Computed values

Task: estimate the HSE result for a Ge3≡Ge• dangling bond near the GeO$_{2}$/Ge(111) interface (1.0 Å into the Ge from interface 1, total charge 0, reaction: Ge• + H2 → Ge-H + H) (remark: one path at one site in one model; the released atom ends up bonded, not free; may include a change elsewhere in the stack; the reactants have a lower arrangement; not checked against measurements).
Answer: energy of the initial state relative to the neutral dangling bond alone and H2 in the gas 0.45 eV

Q: What does r2SCAN+rVV10 give for a C dangling bond (backed by three Si) near the interface of SiO2 on the polar faces of 4H-SiC (model 2) (0.8 Å into the 4H-SiC from interface 2, the C face, (000-1), of 4H-SiC against SiO2, total charge 0, reaction: C• + H2 → C-H + H) (remark: one path at one site in one model; the same calculation in HSE06 missed its lab check)?
A: The energy of the initial state relative to the neutral dangling bond alone and H2 in the gas is 0.82 eV, the energy of the transition state relative to the neutral dangling bond alone and H2 in the gas is 0.85 eV, the energy of the final state relative to the neutral dangling bond alone and H2 in the gas is 0.63 eV and the reaction energy from separated reactants to separated products is 0.30 eV.